Calculated properties

1. polar o-phase (Pca21) Hf0.5Zr0.5O2 (101) film with 8 layers of metal ions and vacuum on both sides, [001] polar axis, layer-by-layer Hf/Zr ordering, biaxial strain ε = +3%, adsorbate-free: PBEsol on r2SCAN+rVV10 geometries (remark: not checked against measurements; it may have no barrier to the lower form; only metastable) vacuum level step across the film (positive-polarization side minus negative-polarization side) -0.97 eV
2. reduced-density amorphous InGaZnO4 (ρ = 5.24 g cm⁻³), Zn atom (neighbours O at 1.95, 1.99 and 2.03 Å; H at 1.65 Å; nearest metal Ga at 2.74 Å; 1.65 Å from the defect) at an O vacancy holding one H (charge -1; as H on metal; the missing O was bonded to 2 Ga and 1 Zn; nearest metals Ga at 1.4 Å, Ga at 1.4 Å, Zn at 1.9 Å, Ga at 3.8 Å and In at 3.8 Å): LAK ΔSCF on r2SCAN geometries (remark: not checked against measurements; a learned potential made the glass; metals trap two of the electrons, and in HSE06 such forms are almost never as stable as charge +1; without the cell's charged background, about 0.2 eV higher per unit of positive charge) E_B(Zn 2p) − ⟨E_B(Zn 2p, defect-free film)⟩ -0.01 eV